Computed values

Formula & Case & Theory & Remark & Solution energy (from the free gas, negative if bound) [eV] \\
\hline
fluorosilicate glass (SiOF) with 7% F (modelled as Si36F8O68) & one Ne atom, at one cell's lowest site, centred 3.03 Å from the nearest atom of the undisturbed glass, closest contact Ne to F 3.03 Å & PBE0-D3(BJ) on r2SCAN+rVV10 geometries & not checked against measurements; the glass is a bond-switching model & -0.08 \\